DFT results

r²SCAN run on Nb2RuIr (P4/mmm) finished: shear modulus = 68.2 GPa, Young's modulus = 188 GPa, Poisson ratio = 0.38, density = 12.6 g/cm³, hydrostatic bulk modulus = 257 GPa, universal anisotropy index = 0.49
r²SCAN run on AuIn2Ga (R3m) finished: shear modulus = 9.5 GPa, Young's modulus = 27.1 GPa, Poisson ratio = 0.42, density = 8.80 g/cm³, hydrostatic bulk modulus = 56.5 GPa, universal anisotropy index = 1.6
r²SCAN+rVV10 run on In5As3S3 (Pmm2) finished: shear modulus = 14.7 GPa, Young's modulus = 39.0 GPa, Poisson ratio = 0.32, density = 4.83 g/cm³, hydrostatic bulk modulus = 36.3 GPa, universal anisotropy index = 3.2
r²SCAN run on LaNiRhSi2 (P4/nmm) finished: shear modulus = 83.7 GPa, Young's modulus = 209 GPa, Poisson ratio = 0.25, density = 7.10 g/cm³, hydrostatic bulk modulus = 138 GPa, universal anisotropy index = 0.22
r²SCAN+U run on La2MnFeO6 (P-1) finished: shear modulus = 58.4 GPa, Young's modulus = 157 GPa, Poisson ratio = 0.35, density = 6.74 g/cm³, hydrostatic bulk modulus = 168 GPa, universal anisotropy index = 0.67
r²SCAN run on Ho3Cu4Ge4 (Immm) finished: shear modulus = 76.2 GPa, Young's modulus = 186 GPa, Poisson ratio = 0.22, density = 9.14 g/cm³, hydrostatic bulk modulus = 110 GPa, universal anisotropy index = 0.09
r²SCAN+rVV10 run on Ba3Al2Bi4 (C2/c) finished: shear modulus = 13.8 GPa, Young's modulus = 36.1 GPa, Poisson ratio = 0.31, density = 6.36 g/cm³, hydrostatic bulk modulus = 31.7 GPa, universal anisotropy index = 2.3
r²SCAN+rVV10 run on C8H10Cl2MnN4O2 (C2/c) finished: shear modulus = 5.4 GPa, Young's modulus = 14.7 GPa, Poisson ratio = 0.36, density = 1.86 g/cm³, hydrostatic bulk modulus = 17.1 GPa, universal anisotropy index = 1.2
r²SCAN run on Eu2Co12P7 (P-6) finished: shear modulus = 108 GPa, Young's modulus = 270 GPa, Poisson ratio = 0.25, density = 8.04 g/cm³, hydrostatic bulk modulus = 183 GPa, universal anisotropy index = 0.05
r²SCAN run on ScNiRuIn (Pmmm) finished: shear modulus = 72.8 GPa, Young's modulus = 188 GPa, Poisson ratio = 0.29, density = 8.47 g/cm³, hydrostatic bulk modulus = 151 GPa, universal anisotropy index = 0.28
r²SCAN run on TiTa3S6 (P6_322) finished: shear modulus = 75.0 GPa, Young's modulus = 181 GPa, Poisson ratio = 0.20, density = 7.20 g/cm³, hydrostatic bulk modulus = 101 GPa, universal anisotropy index = 0.13
r²SCAN+U+rVV10 run on double perovskite Cs2NaFeCl6 (Fm-3m) finished: shear modulus = 16.0 GPa, Young's modulus = 40.1 GPa, Poisson ratio = 0.25, density = 3.42 g/cm³, hydrostatic bulk modulus = 26.9 GPa, universal anisotropy index = 0.05